First-principles data

Compound; Space group; Case; Method; Length of the most stretched B–As bond at 17.5% shear strain [Å]; Length of the most stretched B–As bond at 21% shear strain [Å]; Length of the most stretched B–As bond at 24.5% shear strain [Å]; Length of the most stretched B–As bond at 25.8% shear strain [Å]; Length of the most stretched B–As bond at 28% shear strain [Å]; Length of the most stretched B–As bond at 31.5% shear strain [Å]
cubic BAs; F-43m, no. 216; under (111)[-1-12] shear, all other stress components relaxed; DFT (r2SCAN); 2.123; 2.151; 2.194; 2.219; 2.263; 2.395